According to PBEsol, trigonal Ga3AsSb2 in P3m1 has an average volume per atom of 26.6 Å³ per atom.